Computed values

Task: estimate the r²SCAN result for Fe11ReY(112) (space group Imm2).
Answer: surface formation energy 2.34 J m-2

Task: estimate the r²SCAN result for SrSiN2(010) (space group Cmce).
Answer: surface formation energy 0.68 J m-2

Q: What does r2SCAN+rVV10 give for ilmenite sodium antimonate(0001)?
A: The surface formation energy is 0.47 J m-2.

Task: estimate the r2SCAN+U result for AlNi3LiO5(31-2) (space group Cm).
Answer: surface formation energy 1.07 J m-2

Task: estimate the r2SCAN+rVV10 result for a (310) slab of chlorotrifluorosilane (SiClF3) (space group Cmc21).
Answer: surface formation energy 0.09 J m-2

Task: estimate the r²SCAN result for the (001) surface of Cd2Si2SbP3 (space group C2).
Answer: surface formation energy 0.65 J m-2

Q: What does r²SCAN give for NbCaO3(120) (space group Pnma)?
A: The surface formation energy is 1.46 J m-2.

Task: estimate the r²SCAN result for Ni3Ca4C5(201) (space group C2/m) (nonmagnetic calculation).
Answer: surface formation energy 1.13 J m-2

Task: estimate the r²SCAN result for Zn4Ni4Sr3(321) (space group I-43m) (nonmagnetic calculation).
Answer: surface formation energy 0.98 J m-2

Task: estimate the r²SCAN result for Co2La2O3Te2(103) (space group I4/mmm).
Answer: surface formation energy 0.64 J m-2

Q: What does r²SCAN give for CuCo2Fe8(310) (space group C2/m)?
A: The surface formation energy is 2.64 J m-2.

Q: What does r²SCAN give for Ni15Mn4Hf(001) (space group P4/mmm)?
A: The surface formation energy is 2.39 J m-2.